Relaxed structures from a DFT study of the gas-phase protolysis B(CH3)3 + CH3CH2OH → B(CH3)2(OCH2CH3) + CH4

They can include metastable forms and fragments. Learned potentials proposed many of the starting structures.

A free molecule (1 B, 4 C, 11 H and 1 O atoms, singlet), relaxed in ωB97X-D3(BJ):
17
pbc="F F F"
C 0.195 2.67 -0.498
H -0.681 2.77 -1.156
H 0.233 3.545 0.17
H 1.098 2.672 -1.128
C 0.112 1.389 0.31
H -0.789 1.39 0.948
H 0.987 1.294 0.977
O 0.068 0.277 -0.582
B -0.057 -1.008 -0.139
C -0.086 -2.136 -1.24
H -0.023 -1.746 -2.267
H 0.749 -2.841 -1.082
H -1.005 -2.741 -1.148
C -0.173 -1.334 1.408
H -0.218 -2.413 1.614
H -1.083 -0.875 1.834
H 0.673 -0.913 1.978

The reactants' complex (1 B, 5 C, 15 H and 1 O atoms, singlet), relaxed in ωB97X-D3(BJ):
22
pbc="F F F"
C -0.249 -2.037 -1.119
H -0.877 -1.699 -1.965
H -0.646 -3.026 -0.828
H 0.772 -2.206 -1.5
B -0.298 -1.06 0.157
C -1.767 -0.601 0.623
H -1.775 0.125 1.454
H -2.305 -1.493 0.991
H -2.386 -0.189 -0.195
C 0.76 -1.368 1.321
H 1.791 -1.492 0.947
H 0.482 -2.322 1.802
H 0.778 -0.616 2.129
C 1.108 2.764 -0.643
H 2.162 2.468 -0.759
H 0.688 2.959 -1.643
H 1.07 3.707 -0.075
C 0.324 1.69 0.086
H 0.746 1.484 1.079
H -0.732 1.972 0.219
O 0.399 0.432 -0.614
H -0.046 0.508 -1.469
